## amorphous indium gallium oxide with an atomic In:Ga ratio of 3:1, O atom (neighbours Ga at 1.85 Å (which has 4 O), In at 2.24 Å (6 O), In at 2.25 Å (5 O)), defect-free quenched configuration #3, spectral broadening 1 eV, measured ZnO peak used as the energy calibration standard
LAK with a full core hole on r2SCAN geometries results
remark: not checked against measurements; a learned potential made the glass
O K-edge σ$_{abs}$ at peak 1 of 2: 1.08 Mb
maximum cross-section σ$_{max}$ of O K-edge absorption peak 2 of 2: 0.75 Mb

## a-InGaZnO$_{4}$ cooled at a rate of 3 × 10¹² K/s, O atom (neighbours Zn at 1.84 Å (which has 4 O), Ga at 1.88 Å (5 O), In at 2.14 Å (6 O); 2.32 Å from the defect) at an O vacancy (charge 0; the missing O was bonded to 1 In, 1 Ga and 2 Zn; nearest metals Ga at 1.6 Å, Zn at 1.9 Å, Zn at 2.5 Å, In at 2.5 Å and Ga at 3.5 Å), convolved with a 1 eV broadening function, energies calibrated on the observed peak of ZnO
r2SCAN with a full core hole results
remark: not checked against measurements; a learned potential made the glass
O K-edge σ$_{abs}$ at peak 1 of 4: 0.97 Mb
maximum cross-section σ$_{max}$ of O K-edge absorption peak 2 of 4: 0.65 Mb
σ$_{peak}$ (O K-edge XAS, peak 3 of 4): 0.64 Mb
O K-edge absorption cross section at the 4th of 4 peaks: 0.52 Mb

## a-In–Ga–Zn–O with cation ratio In:Ga:Zn = 1:1:4, O atom (neighbours Ga at 1.89 Å (which has 4 O), Zn at 1.91 Å (4 O), In at 2.13 Å (5 O); 2.3 Å from the defect) at an O vacancy (charge +2; the missing O was bonded to 1 In, 1 Ga and 1 Zn; nearest metals In at 2.3 Å, Zn at 2.5 Å, Ga at 2.7 Å, In at 3.4 Å and In at 3.5 Å), convolved with a 1 eV broadening function, energies calibrated on the observed peak of ZnO
r2SCAN with half a core hole results
remark: not checked against measurements; a learned potential made the glass
O K-edge σ$_{abs}$ at peak 1 of 5: 0.99 Mb
maximum cross-section σ$_{max}$ of O K-edge absorption peak 2 of 5: 0.92 Mb
σ$_{peak}$ (O K-edge XAS, peak 3 of 5): 0.87 Mb
O K-edge absorption cross section at the 4th of 5 peaks: 0.57 Mb
O K-edge absorption cross section at the 5th of 5 peaks: 0.44 Mb

## amorphous indium gallium oxide with an atomic In:Ga ratio of 1:1, O atom (neighbours Ga at 1.97 Å (which has 5 O), In at 2.10 Å (5 O), In at 2.29 Å (5 O), In at 2.33 Å (5 O)), defect-free, quenched sample 1, rearranged to a lower-energy structure, broadened by 1 eV, energy axis aligned to the experimental ZnO peak
r2SCAN with a full core hole results
remark: not checked against measurements; a learned potential made the glass
O K-edge σ$_{abs}$ at peak 1 of 4: 0.86 Mb
maximum cross-section σ$_{max}$ of O K-edge absorption peak 2 of 4: 0.91 Mb
σ$_{peak}$ (O K-edge XAS, peak 3 of 4): 0.74 Mb
O K-edge absorption cross section at the 4th of 4 peaks: 0.76 Mb

## a-In–Ga–Zn–O with cation ratio In:Ga:Zn = 2:1:2, O atom (neighbours Ga at 1.84 Å (which has 4 O), Ga at 1.90 Å (5 O), Zn at 1.96 Å (5 O)), defect-free quenched configuration #3, spectral broadening 1 eV, measured ZnO peak used as the energy calibration standard
r2SCAN with half a core hole results
remark: not checked against measurements; a learned potential made the glass
O K-edge σ$_{abs}$ at peak 1 of 3: 1.31 Mb
maximum cross-section σ$_{max}$ of O K-edge absorption peak 2 of 3: 0.70 Mb
σ$_{peak}$ (O K-edge XAS, peak 3 of 3): 0.53 Mb

## amorphous In-Ga-Zn oxide (In:Ga:Zn = 1:1:2), O atom (neighbours Zn at 1.96 Å (which has 4 O), In at 2.05 Å (4 O), In at 2.14 Å (5 O); 2.45 Å from the defect) at an O vacancy (charge +2; the missing O was bonded to 2 In and 1 Ga; nearest metals In at 2.2 Å, Ga at 2.5 Å, In at 2.5 Å, Zn at 3.4 Å and In at 3.9 Å), 1 eV broadening, energy scale calibrated to ZnO's measured peak
r2SCAN with half a core hole results
remark: not checked against measurements; a learned potential made the glass; includes a lasting rearrangement of the glass
O K-edge σ$_{abs}$ at peak 1 of 2: 0.74 Mb
maximum cross-section σ$_{max}$ of O K-edge absorption peak 2 of 2: 1.10 Mb

## amorphous In-Ga-Zn oxide (In:Ga:Zn = 5:1:6), O atom (neighbours Ga at 1.83 Å (which has 4 O), Zn at 2.05 Å (4 O), Zn at 2.08 Å (5 O), In at 2.25 Å (6 O)), defect-free, quenched sample 2, 1 eV broadening, energy scale calibrated to ZnO's measured peak
r2SCAN with half a core hole results
remark: not checked against measurements; a learned potential made the glass
O K-edge σ$_{abs}$ at peak 1 of 2: 1.09 Mb
maximum cross-section σ$_{max}$ of O K-edge absorption peak 2 of 2: 1.30 Mb

## a-In–Ga–Zn–O with cation ratio In:Ga:Zn = 5:1:3, O atom (neighbours In at 2.07 Å (which has 5 O), In at 2.09 Å (6 O), In at 2.20 Å (6 O); 3.6 Å from the defect) at an O vacancy (charge 0; the missing O was bonded to 2 In, 1 Ga and 1 Zn; nearest metals In at 1.6 Å, In at 2.0 Å, Zn at 2.5 Å, Ga at 2.8 Å and Zn at 3.6 Å), convolved with a 1 eV broadening function, energies calibrated on the observed peak of ZnO
LAK with a full core hole on r2SCAN geometries results
remark: not checked against measurements; a learned potential made the glass
O K-edge σ$_{abs}$ at peak 1 of 3: 0.95 Mb
maximum cross-section σ$_{max}$ of O K-edge absorption peak 2 of 3: 0.72 Mb
σ$_{peak}$ (O K-edge XAS, peak 3 of 3): 0.31 Mb

## amorphous In-Ga-Zn oxide (In:Ga:Zn = 4:2:3), O atom (neighbours Zn at 1.95 Å (which has 4 O), Zn at 1.97 Å (5 O), In at 2.29 Å (6 O), In at 2.52 Å (5 O)), defect-free, quenched sample 4, 1 eV broadening, energy scale calibrated to ZnO's measured peak
r2SCAN with half a core hole results
remark: not checked against measurements; a learned potential made the glass
O K-edge σ$_{abs}$ at peak 1 of 2: 0.87 Mb
maximum cross-section σ$_{max}$ of O K-edge absorption peak 2 of 2: 1.04 Mb